DFT results

At the LAK on r2SCAN geometries level, an O atom (bonded to 1 In and 2 Ga; 3.08 Å from the defect) at an O vacancy (charge 0; the missing O was bonded to 1 Ga and 2 Zn; nearest metals Ga at 1.4 Å, Zn at 1.8 Å, Zn at 1.9 Å, Ga at 2.9 Å and Ga at 3.0 Å) in amorphous InGaZnO4 (cooled at 3 K/ps) (remark: such values missed their lab check; a learned potential made the glass) shows a quadrupole coupling C_Q of ¹⁷O of 5.39 MHz.